Computed values

Q: What does r2SCAN+rVV10 give for a (001)-oriented triclinic Ge4Se3S surface (P-1, #2) (terminated by 2 Ge over SeS)?
A: The shift of the outer Ge atoms toward the vacuum, relative to the slab midplane is -0.04 Å.

Q: What does r2SCAN+rVV10 give for the (100) surface of C6H8Cl2CuN2 (C2/m) (ending in H2Cl over 2 H)?
A: The shift of the outer Cl atoms toward the vacuum, relative to the slab midplane is 0.00 Å.

Q: What does DFT-r2SCAN give for the (01-11) surface of CsK2Sc(PO4)2 (P-3m1) (ending in half a plane of CsO2 over K)?
A: The shift of the outer Cs atoms toward the vacuum, relative to the slab midplane is -0.11 Å.

Q: What does r2SCAN+rVV10 give for a (010)-oriented orthorhombic KSrPS4 surface (Pnma, #62) (terminated by half a plane of S over KSrPS2)?
A: The shift of the outer S atoms toward the vacuum, relative to the slab midplane is -0.09 Å.

Task: estimate the r2SCAN+rVV10 result for a (210)-oriented tetragonal NbTe4 surface (P4/mcc, #124) (terminated by Te over Te, half a plane of Te and Te).
Answer: shift of the outer Te atoms toward the vacuum, relative to the slab midplane -0.27 Å

Task: estimate the DFT-r2SCAN result for a (11-1)-oriented monoclinic PrAl3(BO3)4 surface (C2/c, #15) (terminated by 2 O over O, Al, O and B3O2).
Answer: shift of the outer O atoms toward the vacuum, relative to the slab midplane -0.09 Å

Task: estimate the DFT-r2SCAN result for a (2-10)-oriented triclinic Cu2V6O15 surface (P-1, #2) (terminated by Cu over V6O15).
Answer: shift of the outer Cu atoms toward the vacuum, relative to the slab midplane -0.07 Å

Q: What does DFT-r2SCAN give for a (100)-oriented orthorhombic Sr3Mg4In4 surface (Immm, #71) (terminated by Sr3Mg4In4 over Sr3Mg4In4)?
A: The shift of the outer Mg atoms toward the vacuum, relative to the slab midplane is -0.11 Å.

Task: estimate the DFT-r2SCAN result for a (100)-oriented orthorhombic ScMgPt2Ga4 surface (Amm2, #38) (terminated by half a plane of MgPt over Ga).
Answer: shift of the outer Mg atoms toward the vacuum, relative to the slab midplane -0.41 Å and shift of the outer Pt atoms toward the vacuum, relative to the slab midplane -0.66 Å

Task: estimate the r2SCAN+rVV10 result for a (10-1)-oriented monoclinic BaCaGeS4 surface (P21/m, #11) (terminated by Ca over 3 S).
Answer: shift of the outer Ca atoms toward the vacuum, relative to the slab midplane -0.32 Å

Q: What does DFT-r2SCAN give for a (0001)-oriented hexagonal Zr5Ge3N surface (P63/mcm, #193) (terminated by half a plane of Zr2N over Zr3Ge3)?
A: The shift of the outer Zr atoms toward the vacuum, relative to the slab midplane is -0.03 Å and the shift of the outer N atoms toward the vacuum, relative to the slab midplane is -0.44 Å.

Q: What does DFT-r2SCAN give for a (31-1)-oriented monoclinic MgGa4O7 surface (C2/c, #15) (terminated by 2 O over Ga2O)?
A: The shift of the outer O atoms toward the vacuum, relative to the slab midplane is 0.02 Å.

Q: What does DFT-r2SCAN give for a (110)-oriented orthorhombic K2CdPb surface (Cmcm, #63) (terminated by K over Pb)?
A: The shift of the outer K atoms toward the vacuum, relative to the slab midplane is -0.32 Å.

Task: estimate the DFT-r2SCAN result for a (110)-oriented orthorhombic LaAuZn3 surface (Cmcm, #63) (terminated by Zn over 2 Zn).
Answer: shift of the outer Zn atoms toward the vacuum, relative to the slab midplane -0.16 Å

Task: estimate the DFT-r2SCAN result for a (0001)-oriented trigonal Ti6Sn2N surface (P-3m1, #164) (terminated by Ti3Sn over N).
Answer: shift of the outer Sn atoms toward the vacuum, relative to the slab midplane 0.29 Å and shift of the outer Ti atoms toward the vacuum, relative to the slab midplane -0.06 Å

Task: estimate the r2SCAN+rVV10 result for the (100) surface of Rb2PuO2Cl4 (C2/m) (ending in Rb over O).
Answer: shift of the outer Rb atoms toward the vacuum, relative to the slab midplane -0.19 Å

Task: estimate the DFT-r2SCAN result for a (111)-oriented cubic Laves phase LaAl2 surface (terminated by half a plane of Al over La).
Answer: shift of the outer Al atoms toward the vacuum, relative to the slab midplane -0.18 Å

Task: estimate the r2SCAN+rVV10 result for a (110)-oriented NaCl-type PrAs surface (terminated by PrAs over PrAs).
Answer: shift of the outer Pr atoms toward the vacuum, relative to the slab midplane -0.17 Å and shift of the outer As atoms toward the vacuum, relative to the slab midplane 0.02 Å

Q: What does DFT-r2SCAN give for the (110) surface of GaO (P41212) (ending in O over GaO)?
A: The shift of the outer O atoms toward the vacuum, relative to the slab midplane is -0.05 Å.

Q: What does DFT-r2SCAN give for a (11-1)-oriented monoclinic BaCaCuO3 surface (C2/m, #12) (terminated by Ca over 2 O)?
A: The shift of the outer Ca atoms toward the vacuum, relative to the slab midplane is -0.37 Å.

Q: What does r2SCAN+rVV10 give for a (100)-oriented monoclinic PdTe2O5 surface (C2/c, #15) (terminated by Te over 2 O)?
A: The shift of the outer Te atoms toward the vacuum, relative to the slab midplane is -0.06 Å.

Q: What does DFT-r2SCAN give for a (010)-oriented orthorhombic BaZnO2 surface (Cmcm, #63) (terminated by O over Ba)?
A: The shift of the outer O atoms toward the vacuum, relative to the slab midplane is -0.20 Å.

Q: What does DFT-r2SCAN give for a (132)-oriented monoclinic Cu2IrO5 surface (C2/c, #15) (terminated by Cu0.5O (out of Cu2IrO5) over Cu1.5IrO4 (out of Cu2IrO5) and Cu2IrO5)?
A: The shift of the outer Cu atoms toward the vacuum, relative to the slab midplane is -0.19 Å and the shift of the outer O atoms toward the vacuum, relative to the slab midplane is -0.10 Å.

Task: estimate the DFT-r2SCAN result for a (110)-oriented monoclinic AgAlGe2O6 surface (C2/c, #15) (terminated by O over Ag).
Answer: shift of the outer O atoms toward the vacuum, relative to the slab midplane -0.25 Å